DFT results

Ba2Rh3ZnP4 (space group C222)
functional: DFT-r2SCAN
E_f: -0.9 eV/atom

CoMn2OsO6 (space group P2_1/c)
functional: r2SCAN+U
E_f: -1.5 eV/atom

TlAgCd2Se4 (space group I-4)
functional: r2SCAN+rVV10
E_f: -0.5 eV/atom

Rh2Ga2Ge (space group P-4c2)
functional: DFT-PBE
E_f: -0.5 eV/atom

Ti2NbBi (space group P4/mmm)
functional: DFT-r2SCAN
E_f: -0.2 eV/atom

K2TiS3 (space group C2/c), spin-restricted
functional: DFT-PBE
E_f: -1.4 eV/atom

Li7Ti10Ni11Al11 (space group Pmm2)
functional: DFT-r2SCAN
E_f: -0.5 eV/atom

Ag7O8(O2) (space group R-3m)
functional: DFT-r2SCAN
E_f: -0.1 eV/atom

Rb2GeTe5 (space group I4/mcm)
functional: r2SCAN+rVV10
E_f: -0.6 eV/atom

PaCo2Si2 (space group I4/mmm)
functional: DFT-r2SCAN
E_f: -0.5 eV/atom

LiBiBr6 (space group P312)
functional: HSEsol
E_f: -0.6 eV/atom

VP2O7 (space group P21/m)
functional: DFT-PBE
E_f: -2.0 eV/atom

Sr2HfSnN4 (space group P2/m)
functional: DFT-HSE06
E_f: -0.8 eV/atom

WO2 (space group Pmn21)
functional: DFT-r2SCAN
E_f: -2.0 eV/atom
lab value: WO2 (P21/c): formation enthalpy = -570 kJ/mol (298 K)

Ag2SiP2 (space group I-42d)
functional: r2SCAN+rVV10
E_f: -0.1 eV/atom

TmRu3B2 (space group P6/mmm)
functional: DFT-r2SCAN
E_f: -0.5 eV/atom